{"formula": "SrRuTeO6", "sg": "P312", "xc": "WC", "largest on-site spin moment [Bohr magnetons]": 1.371}